Calculated properties

formula & symmetry & system & theory & remark & result \\
\hline
K5NCl2 & R-3m & - & PET-MAD-S 1.6 (machine-learned potential) & - & volume 30.5 Å³ per atom \\
SnGe & F-43m & - & SOGGA11 & - & density of states within about 0.4 eV of the Fermi level 0.091 states/eV per atom; highest zone-centre vibration of the computed cell 231.1 cm⁻¹ \\
BiIn2SbS6 & Pmn2_1 & (100) in-plane biaxial strain of -0.75% & DFT (PBEsol) & without LO-TO splitting & highest zone-center phonon frequency 315 cm⁻¹ \\
Cs2Cd2F4BrCl & I4mm & - & DFT (PBEsol) & - & lowest optical phonon at the zone centre (negative if imaginary) 48.02 cm⁻¹; mean electronic relative permittivity 2.697; long-wavelength refractive index (mean over directions) 1.642; birefringence (extraordinary less ordinary index) 0.054 \\
InRhIrTi & I-4m2 & - & PBEsol+SOC & - & density of states within about 0.2 eV of the Fermi level 0.314 states/eV per atom; mean Fermi velocity 5.932 10⁵ m/s \\
InTiHf2C & P4/mmm & - & SG4 & - & density of states within about 0.2 eV of the Fermi level 0.658 states/eV per atom \\
ZnNiNa2O4 & P2/m & +2.4% strain along the [100] axis, no transverse cell relaxation & HISS & - & energy relative to the unstrained cell 4.505 meV/atom; uniaxial stress, positive in tension 5.946 GPa \\
ordered TiS1.75Te0.25 & R3m & - & HSE06 hybrid DFT & - & mean electron effective mass 1.88 electron masses \\
PdIrSi2 & Pmc2_1 & - & DFT (PBEsol) & - & density of states within about 0.2 eV of the Fermi level 0.205 states/eV per atom; shear modulus (Hill average) 89.59 GPa; Young's modulus (Hill average) 233.8 GPa; Poisson's ratio (Hill average) 0.304; longitudinal speed of sound in a polycrystal 5.569 km/s; transverse speed of sound in a polycrystal 2.952 km/s \\
SnPbSSe & R-3m & - & DFT-LDA & doubtful: it includes the strain energy of another functional's geometry & formation energy -0.52 eV per atom \\
Cu2AgPSe4 & I-42m & - & DFT (PBEsol) & - & bulk modulus 70 GPa \\
InCu2Y2 & Immm & - & optB86b-vdW & doubtful: it includes the strain energy of another functional's geometry & formation energy -0.38 eV per atom \\
Ir3Nb & Pm-3m & pressurized to 2 GPa & HSE06 hybrid DFT & without LO-TO splitting & highest zone-center phonon frequency 183 cm⁻¹ \\
Cd4SSeTe2 & Cm & - & SevenNet-0 (machine-learned potential) & without LO-TO splitting & highest zone-center phonon frequency 233 cm⁻¹ \\
AuCuBa2O4 & P4/mmm & (100) in-plane biaxial strain of -1% & DFT (PBEsol) & - & volume 16.3 Å³ per atom \\
Co3Fe2 & I4/mmm & - & DFT (PBEsol) & - & volume 10.8 Å³ per atom \\
HfZrN2 & P-3m1 & - & SevenNet-0 (machine-learned potential) & - & formation energy -1.72 eV per atom \\
Li2NaBN2 & I4/mmm & - & r2SCAN+D3(BJ) & doubtful: it includes the strain energy of another functional's geometry & formation energy -0.90 eV per atom \\
TiCa6O8 & Fm-3m & - & RS-DDH & - & theoretical smallest direct gap 6.200 eV \\
Au6ZrSc & P4/mmm & at the lattice parameters of ScZrRh6 & WC & - & density of states within about 0.2 eV of the Fermi level 0.852 states/eV per atom \\
PoCl & C2/m & - & DFT-LDA & doubtful: it relaxed to a cell whose proportions differ from the given one's by over 8%; without LO-TO splitting & highest zone-center phonon frequency 191 cm⁻¹ \\
Ga2InAsSb2 & P3m1 & - & MS2 & - & theoretical band gap 0.00 eV \\
ScAg2BSe4 & I-4 & - & DFT (PBEsol) & - & lowest optical phonon at the zone centre (negative if imaginary) 21.60 cm⁻¹ \\
TiSn2S5Se & Cm & - & r2SCAN+rVV10 & doubtful & hole mass (harmonic mean over directions) 0.514 m_e \\